DFT-r2SCAN gives Co3MgCu2O8 [R-3m] a density of 5.70 g/cm³, an energy above competing phases of 19 meV/atom, a cohesive energy of 4.68 eV/atom and a states at Fermi level of 0.47 per eV per atom. r2SCAN+rVV10 predicts that Cs2AgBi [Cmcm] has a magnetic moment of 0.00 μB/atom.